InTeCl (P21/c); r2SCAN+rVV10; E_vac − E_CBM (monolayer): 4.10 eV; layer thickness between outermost atomic planes: 6.08 Å; bulk interlayer spacing: 7.39 Å; closest interlayer contact distance: 3.56 Å
Ba4Zr3TiO12 (P4/mmm), (101) surface, ending in half a plane of BaO over ZrO2, BaO and TiO2, from the bulk band edges; HSE; conduction band minimum below the vacuum level: 2.26 eV
BaRh2Ge2(101) slab (No. 139), Ge termination above Rh; r²SCAN; γ_surf: 1.27 J/m2
ordered ScMg0.5Zn1.5(10-12) slab (No. 164), Sc2MgZn3 termination above Sc2MgZn3; r²SCAN; displacement of surface scandium atoms away from the middle of the slab: 0.01 Å; displacement of surface zinc atoms away from the middle of the slab: -0.04 Å; displacement of surface magnesium atoms away from the middle of the slab: 0.05 Å
CuBeGaSe3 (Cm), V on Cu's site, in the growth that favours it most; r2SCAN with HSE06 band edges (remark: further charges may be stable); defect formation energy at mid-gap: 1.73 eV
Ba2Pt2Ag (Immm), (001) surface, ending in Ba over Pt2Ag; r²SCAN; vacuum work function: 1.90 eV
C10H18Cu2N4O10(100) slab (No. 2), H (out of CuH2C) termination above H (out of HO2), N (out of NH), H (out of NH), 2 O (out of HO2), CuHC (out of CuH2C) and H; r2SCAN+rVV10; energy of the lowest unoccupied surface state below the CBM: 0.34 eV; scalar surface stress ½ Tr f (positive if tensile): 0.5 N/m
cubic yttrium oxide, native oxygen interstitial; HSE; metastable ε(0/-) − Ev: 2.45 eV; metastable Ec − ε(0/-): 3.21 eV; metastable ε(-/2-) − Ev: 1.65 eV; metastable Ec − ε(-/2-): 4.01 eV
C, V migration by the interstitial mechanism, diamond-cubic, charge +1; CCSD(T) embedded in RPA+; migration energy for three-dimensional diffusion: 3.22 eV
MgCdTe2 (Cm), Al on Mg's site, site 2a at 0 0 0, in the growth that favours it most; r2SCAN+rVV10 with HSE06 band edges; defect formation energy at mid-gap: 0.02 eV
Co4B6O13 (I-43m), (110) surface, ending in half a plane of B over 2 O, from the bulk band edges; r2SCAN+U; conduction band minimum below the vacuum level: 3.63 eV
T2-MgAl2C2 (No. 164), vanadium-on-magnesium substitution, in the growth regime where the defect forms most readily; r2SCAN with HSE06 band edges; defect formation energy at the valence band maximum (q = +3): 0.72 eV; defect formation energy at the valence band maximum (q = +2): 0.57 eV; defect formation energy at the valence band maximum (q = +1): 0.68 eV; defect formation energy at the valence band maximum (q = 0): 1.33 eV; defect formation energy at the valence band maximum (q = -1): 4.07 eV; defect formation energy at the valence band maximum (q = -2): 7.10 eV